Simulation summary

* NaLiCuPS4 (I-4): GGA-PBEsol (remark: doubtful: the cell and its end members may not have kept one structure) E_mix (ref. Na2CuPS4 and Li2CuPS4, both I-4) -12.78 meV per atom